DFT results

formula & symmetry & system & method & remark & result \\
\hline
Au2AgSn & Cmcm & (001) surface, 12.3 Å film & DFT-PBEsol & doubtful & density of states within about 0.2 eV of the Fermi level 0.310 states/eV per atom \\
IrCu5Al4 & C2/m & (010) surface, 4.0 Å film & DFT-r2SCAN & - & density of states within about 0.2 eV of the Fermi level 0.557 states/eV per atom \\
Cu & - & (1 1 1)-oriented surface, 12.4 Å thick & DFT-r2SCAN & - & density of states within about 0.2 eV of the Fermi level 0.296 states/eV per atom \\
TiN & - & - & DFT (LDA) & - & density of states within about 0.2 eV of the Fermi level 0.396 states/eV per atom; mean Fermi velocity 7.381 10⁵ m/s \\
ordered Zr0.5Ti0.5Si & #11 & (1 0 0)-oriented surface, 15.4 Å thick & DFT-r2SCAN & - & density of states within about 0.2 eV of the Fermi level 0.475 states/eV per atom \\
MnZnPd2 & #47 & - & PW91 & - & density of states within about 0.2 eV of the Fermi level 0.307 states/eV per atom; mean Fermi velocity 6.296 10⁵ m/s; spin polarisation near the Fermi level -15.78 %; largest spin moment on one atom 3.907 μB \\
ordered Hf0.5Ti0.5Si & #31 & - & revPBE & - & density of states within about 0.2 eV of the Fermi level 0.272 states/eV per atom \\
Cr3B4 & #71 & - & DFT (LDA) & - & density of states within about 0.2 eV of the Fermi level 0.672 states/eV per atom \\
ZnGePAs & R3m & (11-20) surface, 6.0 Å film & WC & - & density of states within about 0.2 eV of the Fermi level 0.419 states/eV per atom \\
ordered Hf0.5Zr0.5Si & #26 & - & DFT-PBE & - & density of states within about 0.2 eV of the Fermi level 0.250 states/eV per atom \\
MnFe3 & #65 & (0 1 0)-oriented surface, 3.9 Å thick & DFT (LDA) & doubtful & density of states within about 0.2 eV of the Fermi level 1.195 states/eV per atom; spin polarisation near the Fermi level -6.64 %; largest spin moment on one atom 2.365 μB \\
AgPb & Pm-3m & - & DFT-PBE & - & density of states within about 0.2 eV of the Fermi level 0.371 states/eV per atom; mean Fermi velocity 10.78 10⁵ m/s \\
TiSi & #65 & (0 1 0)-oriented surface, 12.6 Å thick & DFT-PBE & - & density of states within about 0.2 eV of the Fermi level 0.689 states/eV per atom \\
CoNi2Si6 & I4/mmm & - & DFT-PBE & - & density of states within about 0.2 eV of the Fermi level 0.164 states/eV per atom \\
PtPb4 & #125 & - & DFT-PBE & - & density of states within about 0.2 eV of the Fermi level 0.545 states/eV per atom \\
GaBSb2 & #160 & - & DFT-PBE & - & density of states within about 0.2 eV of the Fermi level 0.059 states/eV per atom \\
WNbO4 & #65 & (0 1 0)-oriented surface, 7.0 Å thick & DFT-r2SCAN & - & density of states within about 0.2 eV of the Fermi level 0.428 states/eV per atom \\
NbMo & - & slab model of the (010) surface, film thickness ~9 Å, {110}-oriented with respect to the parent cubic axes, Re in place of the outermost Mo & DFT-PBE & doubtful & density of states within about 0.2 eV of the Fermi level 0.779 states/eV per atom \\
HfTi2C3 & #164 & (10-10)-oriented surface, 8.2 Å thick & DFT-PBE & - & density of states within about 0.2 eV of the Fermi level 0.612 states/eV per atom \\
LaNi2As2 & I4/mmm & (101) surface, 3.8 Å film & DFT-PBEsol & - & density of states within about 0.2 eV of the Fermi level 0.696 states/eV per atom \\
CoPt2Ni & Pmmm & (110) surface, 4.3 Å film & PW91 & - & density of states within about 0.2 eV of the Fermi level 1.504 states/eV per atom; spin polarisation near the Fermi level -57.36 %; largest spin moment on one atom 2.044 μB \\
ordered W0.5Mo0.5C & #164 & (10-10)-oriented surface, 10.1 Å thick & DFT-PBEsol & - & density of states within about 0.2 eV of the Fermi level 0.392 states/eV per atom \\
Sc2CN & #123 & (1 1 0)-oriented surface, 11.5 Å thick & DFT-PBE & - & density of states within about 0.2 eV of the Fermi level 0.518 states/eV per atom \\
PbGe & #216 & (1 1 0)-oriented surface, 6.8 Å thick & DFT-PBE & - & density of states within about 0.2 eV of the Fermi level 0.423 states/eV per atom \\
L21 MnRh2Sn & - & (1 1 0)-oriented surface, 4.4 Å thick & DFT-PBEsol & - & density of states within about 0.2 eV of the Fermi level 0.749 states/eV per atom; spin polarisation near the Fermi level 28.36 %; largest spin moment on one atom 3.687 μB \\
Li4Ag2PbBi & #160 & (11-20)-oriented surface, 11.8 Å thick & PBE+D3 & doubtful & density of states within about 0.2 eV of the Fermi level 0.263 states/eV per atom \\
FeRh & - & (110) film, about 11 Å thick, with Zr for the outermost Fe & DFT-PBEsol & - & density of states within about 0.2 eV of the Fermi level 1.026 states/eV per atom; spin polarisation near the Fermi level -38.84 %; largest spin moment on one atom 3.147 μB \\
VPBr & #156 & 2D sheet, 1 ML & DFT (LDA) & - & density of states within about 0.2 eV of the Fermi level 0.847 states/eV per atom; spin polarisation near the Fermi level 94.04 %; largest spin moment on one atom 0.934 μB \\
CdNiO2 & #156 & (11-20)-oriented surface, 4.9 Å thick & DFT-PBE & - & density of states within about 0.2 eV of the Fermi level 0.405 states/eV per atom; spin polarisation near the Fermi level -98.57 %; largest spin moment on one atom 1.608 μB \\
Ag2CuAl2 & #71 & (0 0 1)-oriented surface, 20.4 Å thick & PW91 & doubtful & density of states within about 0.2 eV of the Fermi level 0.422 states/eV per atom \\
RuO2 & P42/mnm & (001) surface, 6.2 Å film & optB88-vdW & - & density of states within about 0.2 eV of the Fermi level 0.619 states/eV per atom \\
Sr2CuO4 & #139 & (0 0 1)-oriented surface, 6.2 Å thick & DFT-PBE & doubtful & density of states within about 0.2 eV of the Fermi level 0.491 states/eV per atom \\